With HSE06, we obtain for K₂Pb₂Si₂O₇ (space group P3̄m1) a computed smallest valence-to-conduction band separation at the same k-point of 4.44 eV and a computed SOC-corrected band gap of 4.19 eV.